DFT results

Calculations on the band of the bend of OH bonded to Si (mixed with the Si-O stretch of O bonded to Mg and Si; one mode per cell) at the reacting site after the step O-SiMe3* + MgCp2 → O-Mg(C5H5)* + Si(C5H5)Me3 (earlier: SiMe3(NMe2) binds at O-H and loses NMe2 as HNMe2) on α-cristobalite SiO₂(101) surface with 4.9 single silanol groups per nm² (simulation cell of 1.6 nm²) with PBEsol (remark: not checked against measurements; the product may have lower forms) yield an infrared intensity (per cell, field normal to the surface) of 53 km/mol.
Calculations on the band of the symmetric N-H stretch of weakly hydrogen-bonded NH2 bonded to Si (one mode per cell) at the reacting site after the step N-H* + Hf(NMe2)4 → N-Hf(NMe2)3* + HNMe2 on amorphous Si₃N₄ slab bearing 4.3 NH₂ and 4.3 NH per square nanometer of surface (simulation cell of 1.2 nm²) with PBEsol (remark: not checked against measurements; one small patch, and a learned potential made the glass; the product may have lower forms; rough, from few k-points) yield an infrared intensity (per cell, summed over both in-plane directions) of 87 km/mol.
With PBEsol, we obtain for the band of the bend of SiH bonded to three Si (4 modes per cell) beside the reacting site before the step Ga(CH3)3(g) → Ga(CH3)2* + CH3* (at two bonded surface atoms (bare Si and bare Si)) on otherwise H-passivated (110) surface of Si (simulation cell of 1.3 nm²) (remark: not checked against measurements; rough, from few k-points) an infrared intensity (per cell, summed over both in-plane directions) of 1100 km/mol.
With PBEsol, we obtain for the band of the Si-H stretch of SiH2 bonded to two O (the higher in wavenumber of 2 such; one mode per cell) at the reacting site after the step O-H* + O-SiH3* → (O)2SiH2* + H2 (earlier: SiH3(NiPr2) binds at O-H and loses NiPr2 as HNiPr2) on amorphous InGaZnO4 with 6.9 OH per nm² (1.2 nm² cell) (remark: not checked against measurements; one small patch, and a learned potential made the glass; the product may have lower forms; rough, from few k-points) an infrared intensity (per cell, summed over both in-plane directions) of 4.1 km/mol.
With PBEsol, we obtain for the band of the symmetric C-H stretch of CH2 bonded to C and S (one mode per cell) at the reacting site after the step EtSH → SEt* + H* (EtSH dissociates at a bond to H) on bare Ru(0001) (1.0 nm² cell) (remark: not checked against measurements; the product may have lower forms) an infrared intensity (per cell, field normal to the surface) of 0.1 km/mol.
Calculations on the band of the antisymmetric N-C stretch of CH3 bonded to N (mixed with the rock of CH3 bonded to N; the lower in wavenumber of 2 such; one mode per cell) at the reacting site after the step SiMe2(NMe2)2 → SiMe2(NMe2)* + NMe2* on m-HfO₂(1̄11) surface without adsorbates (simulation cell of 1.3 nm²) with rev-vdW-DF2 (remark: not checked against measurements; the product may have lower forms) yield an infrared intensity (per cell, field normal to the surface) of 0.0 km/mol.
With r2SCAN+rVV10, we obtain for the band of the C-H stretch of CH3 bonded to three Mo (one mode per cell) at the reacting site after the step AlMe2(OiPr) → AlMe(OiPr)* + Me* on pristine Mo(110) slab (simulation cell of 1.1 nm²) (remark: not checked against measurements; the product may have lower forms) an infrared intensity (per cell, field normal to the surface) of 0.2 km/mol.
Calculations on the band of the antisymmetric deformation of GeH3 bonded to Ge (4 modes per cell) at the reacting site after the step Ge2H6(g) → GeH3* + GeH3* (at the two atoms of one dimer (bare Ge and bare Ge)) on otherwise H-covered Ge(001)-2×1 (2.6 nm² cell) with rev-vdW-DF2 (remark: not checked against measurements; the product may have lower forms) yield an infrared intensity (per cell, field normal to the surface) of 3.2 km/mol.